Calculated properties

r2SCAN+rVV10 gives Sb-for-W substitution in a freestanding 2H-phase WS<sub>2</sub> monolayer (remark: a lower bound, as the guest's own compounds aren't counted; not checked against measurements) a neutral-state formation energy at W-rich chemical potentials, with solid antimony as the Sb source of 5.90 eV and a neutral-state formation energy at S-rich chemical potentials, with solid antimony as the Sb source of 3.35 eV.
r2SCAN+rVV10 gives the vacancy V_Se in free-standing ML 2H-WSe<sub>2</sub> (4% tensile biaxial strain) (remark: not checked against measurements) a ΔE<sub>f</sub> (q = 0, solid Se reference) of 3.63 eV, a zero-charge formation energy in W-rich growth conditions of 2.89 eV and a zero-charge formation energy in Se-rich growth conditions of 3.63 eV.
r2SCAN+rVV10 gives vanadium on Mo's site beside O on S's site in free-standing monolayer 2H-MoS2 (remark: a lower bound, as the guest's own compounds aren't counted; not checked against measurements) a Mo-rich neutral formation energy relative to bcc V for V and gas-phase O<sub>2</sub> for O of -2.72 eV and a S-rich neutral formation energy relative to bcc V for V and gas-phase O<sub>2</sub> for O of -4.10 eV.